Calculated properties

## nickel titanium oxide (P1)
r2SCAN+U results
effective density of states for holes at T = 300 K: 2.7e+20 per cm³
VB1–VB2 splitting in the spin channel of the VBM: 0.30 eV
separation of the valence-band edges of the two spin channels: 0.26 eV

## Rb2KPbBr6 (P21/c)
r2SCAN+rVV10 results
minimum Pb–Br interatomic distance: 2.85 angstrom
minimum K–Br interatomic distance: 3.15 angstrom
minimum Rb–Br interatomic distance: 3.40 angstrom